With r2SCAN, we obtain for an O atom (bonded to 3 In and 1 Zn; 2.77 Å from the defect) at an O vacancy (charge +2; the missing O was bonded to 1 In and 2 Zn; nearest metals Zn at 2.0 Å, In at 2.2 Å, Zn at 2.4 Å, Ga at 2.7 Å and Ga at 2.7 Å) in amorphous InGaZnO4 (remark: not checked against measurements; a learned potential made the glass; without the cell's charged background, about 0.2 eV higher per unit of positive charge; with the core hole its sign may differ) an O 1s XPS binding energy shift (initial-state approximation) referenced to the mean of all O sites in the defect-free film of -0.10 eV and an O 1s binding energy shift in the initial-state approximation, relative to the same atom without the defect of 0.22 eV. Calculations on an O atom (bonded to 3 In and 1 Zn at 2.00 to 2.59 Å) in amorphous indium gallium zinc oxide with an atomic ratio of In:Ga:Zn = 2:1:3 (melt-quench model no. 6, without defects) with LAK on r2SCAN geometries (remark: such values missed their lab check; a learned potential made the glass; the sign means little, as η is near 1) yield a C_Q(¹⁷O) of -2.81 MHz. Calculations on a defect pair of La replacing Hf and C replacing O (La$_{\mathrm{Hf}}$–C$_{\mathrm{O}}$) in monoclinic HfO$_{2}$ (charge +2, spin 1/2, on the O site with 3 Hf at a mean 2.08 Å, about C1 symmetry, nucleus: O with 3 Hf at 2.05 to 2.21 Å and 1 La at 2.44 Å, 2.94 Å from the atom with the most spin) with HSE06 yield an isotropic ¹⁷O hyperfine constant A$_{iso}$ of -8.22 MHz, a uniaxial hyperfine constant b of the oxygen-17 nucleus (A∥ = a + 2b) of -3.22 MHz, an e²qQ/h for ¹⁷O of 0.59 MHz, an asymmetry parameter of the electric-field-gradient (EFG) tensor of 0.24, a N↑ − N↓ in the atom's Voronoi cell of 0.028 electrons and an integrated s spin density inside the atomic PAW sphere of 0.001 electrons. With harmonic transition-state theory on optB88-vdW//rev-vdW-DF2, we obtain for *N$_{2}$H$_{4}$ → *NH$_{2}$NH + *H on CH$_{2}$CHCH$_{2}$*-precovered Mo(321), 2.7 CH$_{2}$CHCH$_{2}$* nm⁻² (surface cell area 1.11 nm²) (remark: the same calculation in rev-vdW-DF2 missed its lab check on clean surfaces' barriers; the layer rearranges into a higher form than its reference, and a lower one may exist) a log₁₀ of the forward rate constant k$_{f}$ (s⁻¹) at 200 °C of 10.1, a log₁₀ of the forward rate constant k$_{f}$ (s⁻¹) at 300 °C of 10.5 and a log₁₀ of the forward rate constant k$_{f}$ (s⁻¹) at 400 °C of 10.8. With PBEsol ΔSCF on r2SCAN+rVV10 geometries, we obtain for a C atom (in C2H5; bonded to 3 H and C, and to Ta of the surface) of reacted ZnEt2 (split into C2H5Zn (on Ta) and C2H5 (on Ta)) on clean Ta(110) (coverage 0.81 × 10¹⁴ cm⁻²) (remark: its lab check passed, but had no case like this; other products may be lower) an E$_{B}$(C 1s) (E$_{F}$ = 0, calibrated to one experimental line) of 284.97 eV. Calculations on the recoil ejection of SiF2 from the surface of initially bare β-Si3N4(10-10), then modified (added HF: 6.8 per nm²) (SiF$_{2}$ launched as a whole along the outward normal, its Si having 2 bonds to surface N and lying 2.26 Å below the outermost atom, 1.32 nm² surface cell, T = 0 K) with HSE06 on r2SCAN geometries (remark: not checked against measurements) yield an energy cost of removing a neutral SiF$_{2}$ group with both fragment and surface held rigid of 8.08 eV. Calculations on the reaction Rh(CH2CHCH2)(CO)2* → Rh(CO)2* + CH2CHCH2* on Al/Rh-terminated RhAl(110) precovered with 4.0 C2H5 per nm² (1.01 nm² cell) with harmonic transition-state theory on RPBE//rev-vdW-DF2 (remark: the layer rearranges into a higher form than its reference, and a lower one may exist; DFT didn't follow the whole path; may be too fast, as any rise to the separated fragments isn't counted; the reactant is unbound in this method, so this means little) yield a log₁₀ of the forward rate constant k$_{f}$ (s⁻¹) at 200 °C of -2.5, a log₁₀ of the forward rate constant k$_{f}$ (s⁻¹) at 300 °C of 0.3 and a log₁₀ of the forward rate constant k$_{f}$ (s⁻¹) at 400 °C of 2.2. With optB88-vdW//rev-vdW-DF2, we obtain for the elementary step IrCl(CO)$_{3}$* → IrCl(CO)$_{2}$* + CO* over Ir(111) in the presence of 3.9 preadsorbed C$_{2}$H$_{5}$ species per nm² (surface cell area 1.03 nm²) (remark: the same calculation in rev-vdW-DF2 missed its lab check on clean surfaces' barriers; the layer rearranges into a higher form than its reference, and a lower one may exist) a transition-state energy relative to the gas-phase reactant of -2.16 eV and a change in transition-state energy from the clean surface, with both energies relative to the gas of 1.05 eV.